Task: estimate the PBEsol+DMFT at 600 K result for cadmium vanadium oxide (CdVO3) [Pnma, No. 62].
Answer: magnetic-ion share of the DOS at whichever edge of that gap has the smaller share 83 %